Simulation summary

C12H8N2Se4 (P-1) by DD-RSH-CAM → theoretical smallest direct gap 1.880 eV
At6Rb2Te (I4/m) by DD-RSH-CAM → theoretical smallest direct gap 2.207 eV